| compound | space group | functional | formation energy per atom [eV per atom] |
|---|---|---|---|
| Au1 Cu1 I2 | R3m | DFT (PBEsol) | -0.14 |
| InGa2Sb3 | C222 | PET-OMat-S+D3(BJ) (machine-learned potential) | -0.06 |